ZrTaCuGeSi2Se in P4/nmm by r²SCAN => magnetic moment 0.00 μB/atom
Sr2Ni2GeP in P21 by r²SCAN => density 5.34 g/cm³, energy above competing phases 34 meV/atom, cohesive energy 4.11 eV/atom, states at Fermi level 0.64 per eV per atom
CuInZrSe2S in Pnma by r2SCAN+rVV10 => density 5.60 g/cm³, energy above competing phases 57 meV/atom, cohesive energy 4.55 eV/atom
CdTi4(AsO4)6 in R-3 by HSE06 => theoretical least direct gap 4.83 eV
Ti3B16O6N16 in P-3, no. 147 by r²SCAN => magnetic moment 0.00 μB/atom
TaNiPd2 in I4/mmm by LDA => volume 13.7 Å³/atom
Cs2SnF4 in Fmm2 by r²SCAN => magnetic moment 0.00 μB/atom
LiSbTe2 in P-3m1, no. 164 by r2SCAN+rVV10 => magnetic moment 0.00 μB/atom
CsGd2AlTa2O10 in P21/c, no. 14 by r2SCAN+rVV10 => mean surface energy of the equilibrium shape 0.81 J/m², share of the equilibrium shape on its main form of face 63 %, flatness of the equilibrium shape 3.03, elongation of the equilibrium shape 1.03, sphericity of the equilibrium shape 0.72, formation energy of a 5 nm particle -3.259 eV per atom
Sc4SiN3 in P63/mmc, no. 194 by r²SCAN => density 3.93 g/cm³, energy above competing phases 70 meV/atom, cohesive energy 6.18 eV/atom, states at Fermi level 0.14 per eV per atom
SnGe25Si14 in P-4 by HSE06 with spin-orbit coupling => theoretical band gap 0.82 eV
Mn4FeGa in C2/m by r²SCAN => magnetic moment 0.00 μB/atom
Zr2CrAl3 in R-3m, no. 166 by r²SCAN => formation energy -0.47 eV/atom
La6AsS5 in C2/m by r²SCAN => bulk modulus 81 GPa
Zr3Al in I4/mmm, no. 139 by r²SCAN => magnetic moment 0.00 μB/atom
Tb2PtSn in P21/m, no. 11 by r²SCAN (remark: 4f moments left out) => magnetic moment 0.00 μB/atom
Ca4Cu5Ag in C2/m, no. 12 by r²SCAN => theoretical band gap 0.00 eV
BiMg2VO6(101) in Pnma, no. 62 by r²SCAN (remark: perhaps lowered by a distortion) => surface energy 0.93 J/m2
LaSiTe3 in P21/c, no. 14 by the study of doping limits (r2SCAN+rVV10, against HSE06's band edges) => p-type doping limit above the valence-band top -0.13 eV, n-type doping limit below the conduction-band bottom 0.68 eV
MgMo3(001) in P4/nmm, no. 129 by r²SCAN => surface energy 0.61 J/m2
Ca2O(O2) in P2/c by HSE06 => theoretical band gap 5.33 eV
Y2Ni17 in P63/mmc by r²SCAN => formation energy -0.17 eV/atom
TaNb5Se8(20-1) in Pm, no. 6 by r²SCAN => surface energy 0.76 J/m2
monoclinic Cu6Sn5 by RPBE (remark: on (110)) => double layer's capacitance in RPBE 17.6 μF/cm², potential of zero charge in RPBE -0.61 V
Ga2Te3 in C2221 by r2SCAN+rVV10 => formation energy -0.37 eV/atom [experiment: Ga2Te3 (F-43m): formation enthalpy -193 kJ/mol (298 K, calorimetry)]
KNaBaCu4O8 in Amm2, no. 38 by r2SCAN+U => flatness of the equilibrium shape 1.59, share of the equilibrium shape on its main form of face 84 %, mean surface energy of the equilibrium shape 0.44 J/m², formation energy of a 5 nm particle -1.187 eV per atom
NaGdOs3Si3 in P4/nmm, no. 129 by r²SCAN (remark: the magnetic order is undecided) => lead of parallel spins over the best other order 0.0 meV per magnetic atom
Bi16Ge3Si9O47(O2) in P1, no. 1 by HSE06 => theoretical band gap with spin-orbit coupling 4.49 eV, density 6.66 g/cm³, energy above competing phases 26 meV/atom
Hf2Ta5Fe6 in R-3m by r²SCAN => shear modulus 86 GPa, Young's modulus 221 GPa
HfNi4Ga in F-43m, no. 216 by r²SCAN => shear modulus 72 GPa, Young's modulus 193 GPa
LiY4GaSi2 in I4/mcm by r²SCAN => density 4.28 g/cm³, energy above competing phases 21 meV/atom, cohesive energy 4.47 eV/atom, states at Fermi level 0.61 per eV per atom
Na4Fe3Ge3O12Cl in P-43n by r2SCAN+U+rVV10 => magnetic moment 0.00 μB/atom